Simulation summary

DFT-PBEsol predicts that a neutral Zr vacancy in Zr2Ir3In2 (R-3m) (28-atom cell, from the pure elements) has a defect formation enthalpy ΔHf of 4.16 eV.

DFT-HSE06 predicts that Zn5SeTe4 (I-4m2) has a lattice parameter a of 4.290 Å, a c-axis length of 30.20 Å, a mass density of 5.475 g cm⁻³, a mean nearest-neighbour distance of 2.612 Å and a minimum nearest-neighbour distance of 2.526 Å.

r²SCAN+SOC predicts that Ag1 La1 Y1 Zn1 (P4mm) (remark: doubtful: it includes the strain energy of another functional's geometry) has a formation energy per atom of -0.33 eV per atom.

DFT-HSE06 gives ordered In0.5Ga2.5AlNP3 (Cm) (remark: doubtful: it includes the strain energy of another functional's geometry) an alloy formation enthalpy from the R3m parent compounds Ga3AlNP3 and In3AlNP3 of 26.55 meV/atom.

PBEsol+DMFT gives Al1 Ni1 P1(110) surface (F-43m) (d_slab = 3.8 Å) a calculated energy band gap of 0.00 eV.

DFT-HSE06 gives the (100) surface of FrAuSe (Cmcm) (7.3 Å film) a calculated direct band gap of 2.458 eV.

DFT-PBEsol predicts that Fe1 Ta5(110) surface (P4/mmm) (d_slab = 9.0 Å) has a specific surface energy of 2.68 J/m^2.

DFT-HSE06 gives Re2 Ta2 W3 (Cm) an average volume per atom of 16.0 Å3/atom.

DFT-r2SCAN gives Al1 Cu1 Se1 Te1(010) surface (Cc) (d_slab = 12.2 Å) a specific surface energy of 0.39 J/m^2.

TASK gives Bi3 S2 Sb1 Te4 (Pm) a directionally averaged hole effective mass (harmonic mean) of 0.218 m0.

DD-r²SCANH predicts that Al1 Mg1 O6 Sb1 Zn1 (R3) has a calculated energy band gap of 5.47 eV.

DFT-r2SCAN gives C2 Nb2 Ta1(11-20) surface (R-3m) (d_slab = 7.8 Å) a calculated energy band gap of 0.00 eV.

DFT-r2SCAN predicts that ordered Ag2Al0.5Ga0.5 (Pmc21) has a DOS near EF (about ±0.4 eV) of 0.265 states/eV per atom.

GAM predicts that substitutional hydrogen on the germanium site (site 3 of 3) in Ge3 Si8 Sn3 (R3m) (substituted fraction x = 1/9) (remark: doubtful: it includes the strain energy of another functional's geometry) has a substitution energy E_sub of 2.31 eV.

PET-MAD-S 1.6 (machine-learned potential) gives ZnGa2Te4 (zinc gallium telluride) (I-42m) a formation energy per atom of -0.48 eV per atom.

DFT-r2SCAN gives a neutral aluminum-on-titanium antisite (site 5 of 5) in TiAl (titanium monoaluminide) (P3m1) (40-atom host supercell, Al-rich regime) a defect formation enthalpy ΔHf of -0.03 eV.

LAK gives Al7 As2 P6 Si1 (Imm2) (distant dopant pair) (remark: doubtful: it includes the strain energy of another functional's geometry) a pairwise interaction energy ΔE_int (positive = repulsive) of 0.007 eV.

DFT-PBEsol gives substitutional potassium on the sodium site in F2 Na1 O2 V1 (P21) (substituted fraction x = 1/4) (remark: doubtful: the cell isn't fully relaxed) a substitution energy E_sub of -0.06 eV.

DFT-HSE06 predicts that As1 Hf1 P1 (P4/nmm) has a DOS near EF (about ±0.2 eV) of 0.274 states/eV per atom.

DFT-HSE06 gives Ta1 Zn3(0001) surface (P63/mmc) (d_slab = 6.7 Å) a workfunction of 4.28 eV.

DFT-r2SCAN predicts that a neutral magnesium-on-calcium antisite in Ca1 Mg1 Rb2 Sb2 (P-4m2) (24-atom supercell, elemental reference states) has a defect formation enthalpy ΔHf of 0.85 eV.

DFT-PBEsol gives Cu1 Ga1 Ge1(110) surface (F-43m) (d_slab = 10.2 Å) a workfunction of 4.57 eV.

HSE12s predicts that Sn2GeSi (Pm) has a DOS near EF (about ±0.4 eV) of 0.044 states/eV per atom.

HSEsol predicts that Fe1 Ga1 Pt3(010) surface (C2/c) (d_slab = 7.2 Å) has a workfunction of 5.13 eV.